Computed values

gas-phase reaction ZnEt2 + NH3 → ZnEt(NH2) + C2H6 | CCSD(T)//PBE0-D3(BJ) (remark: not checked against measurements) | reaction enthalpy at 298 K -47.3 kJ/mol
gas-phase abstraction Ni(dmap)2 + OH → Ni(CH3N(CH3)CH2CH(CH2)O)(dmap) + H2O, dmap: 1-dimethylamino-2-propoxide | PW6B95-D3(BJ)//ωB97X-D3(BJ) (remark: the same calculation in ωB97M-V missed its lab check on transition metals' reaction enthalpies) | reaction enthalpy at 298 K -61.9 kJ/mol
gas-phase reaction MoOBr3 → MoBr3 + O | ωB97M(2)//PBE0-D3(BJ) (remark: not checked against measurements) | reaction enthalpy at 298 K 619.0 kJ/mol
gas-phase ligand-exchange reaction TiCl₄ + SiH(CH₃)₃ → TiHCl₃ + SiCl(CH₃)₃ | PW6B95-D3(BJ)//ωB97X-D3(BJ) (remark: not checked against measurements) | reaction enthalpy at 298 K 59.8 kJ/mol
gas-phase reaction Si(OtBu)4 + NH3 → Si(NH2)(OtBu)3 + tBuOH | ωB97M(2)//PBE0-D3(BJ) (remark: not checked against measurements) | reaction enthalpy at 298 K 58.6 kJ/mol
gas-phase reaction SiH2(NMe2)2 + NH3 → SiH(NH2)(NMe2)2 + H2 | ωB97M-V//PBE0-D3(BJ) | reaction enthalpy at 298 K -57.9 kJ/mol | Gibbs energy of reaction at 298 K and 1 bar -47 kJ/mol | Gibbs energy of reaction at 500 K and 1 bar -41 kJ/mol | Gibbs energy of reaction at 700 K and 1 bar -36 kJ/mol
the gas-phase reaction Rh(allyl)3 + NH3 → Rh(allyl)2(NH2) + propene | r2SCAN-D4//PBE0-D3(BJ) (remark: not checked against measurements) | reaction enthalpy at 298 K 75.0 kJ/mol
gas-phase reaction Sn(nPr)4 → SnH(nPr)3 + propene | PBE0-D3(BJ) (remark: not checked against measurements) | reaction enthalpy at 298 K 111.4 kJ/mol | reaction entropy at 298 K and 1 bar 200 J/(mol K)